DFT results

## reaction H2* + Br* → HBr* + H* on Si/Ti-terminated C54-TiSi2(131) (axes a < b < c)
harmonic transition-state theory on optB88-vdW//rev-vdW-DF2 results
remark: the same calculation in rev-vdW-DF2 missed its lab check on barriers; DFT didn't follow the whole path
log10 of the forward reaction rate per site in s⁻¹ at unit coverages and 200 °C: -9.5
log10 of the forward reaction rate per site in s⁻¹ at unit coverages and 300 °C: -5.6
log10 of the forward reaction rate per site in s⁻¹ at unit coverages and 400 °C: -2.9

## a-In-Ga-Zn-O (In:Ga:Zn = 2:1:2) containing an H_i defect, 161-atom sample no. 6
DD-PBE0 results
remark: a learned potential made the glass; the activation energy is too high, to judge by measurements
long-range migration barrier from the lowest-energy site, charge state +1: 1.46 eV

## gas-phase ligand exchange Al(CH3CH(CH3)O)(CH3)2 + SiH2Cl2 → Al(CH3CH(CH3)O)(CH3)Cl + SiH2ClCH3
transition-state theory with Eckart tunneling on PW6B95-D3(BJ)//ωB97X-D3(BJ) results
remark: not checked against measurements
decadic logarithm of the reaction rate constant in cm³ per molecule per second at 100 °C in the high-pressure limit: -24.9
decadic logarithm of the reaction rate constant in cm³ per molecule per second at 200 °C in the high-pressure limit: -23.1
decadic logarithm of the reaction rate constant in cm³ per molecule per second at 300 °C in the high-pressure limit: -21.8
decadic logarithm of the reaction rate constant in cm³ per molecule per second at 400 °C in the high-pressure limit: -20.9

## clean Si–Co–Si-terminated CoSi₂(111), etch step HBr(g) → Br (on 1 Co and 1 Si) + H (on 1 Co and 1 Si) (HBr breaking its H-Br bond), 1.10 nm² cell
rev-vdW-DF2//r2SCAN+rVV10 results
remark: not checked against measurements
adsorption energy before reaction (negative if bound): -0.23 eV
reaction energy from the separated reactants to the product: -1.66 eV

## aqueous cleavage of the Si-O bond of Si(OH)3-OH by NH2OH (by its O), 3 further explicit waters, etchant at 1 mol/L, associative path
ωB97M-V/C-PCM//B3LYP-D4 results
remark: this method missed its lab check; the change with temperature is unreliable
log₁₀(k_TST/s⁻¹) per bond (80 °C, [etchant] = 1 M): -0.3

## amorphous SiO2 with 4.1 OH per nm², band of the Si-O stretch of OH bonded to Si (mixed with the motion of the slab's own bonds; the higher in wavenumber of 2 such; one mode per cell) at the reacting site before the step O-H* + Si(nPr)Cl3 → O-Si(nPr)Cl2* + HCl, 1.5 nm² cell
r2SCAN+rVV10 results
remark: one small patch, and a learned potential made the glass
mean bond length ⟨r⟩ of the stretching bonds: 1.620 Å
Cartesian harmonic force constant k coupling the two atoms along their bond: 28.6 eV/Å²
relative contribution of the named vibration to the band: 66 %

## wurtzite GaN co-doped with Be on 4.17% of cation sites and O on 4.17% of anion sites, stress-free, one quasi-random Ga46Be2N46O2 cell
r2SCAN results
remark: not checked against measurements
cell parameter a: 3.174 Å
cell parameter c: 5.158 Å

## amorphous mixed oxide of indium, gallium and zinc in the atomic proportions 1:3:6, O atom (bonded to 1 In, 1 Ga and 2 Zn; 3.00 Å from the defect) at interstitial H (charge -1; as H on metal; nearest metals Zn at 1.7 Å, Zn at 1.7 Å, Zn at 2.9 Å, Ga at 3.0 Å and Zn at 3.3 Å)
HSE06 on r2SCAN geometries results
remark: such values missed their lab check; a learned potential made the glass; usually not the lowest form at this charge; includes a lasting rearrangement of the glass; the sign means little, as η is near 1
nuclear quadrupole coupling constant C_Q of ¹⁷O: -1.46 MHz